Simulation summary

r2SCAN+rVV10 gives rhombohedral In3GaAsBi3 in R3m, No. 160 a formation enthalpy of -0.07 eV atom⁻¹.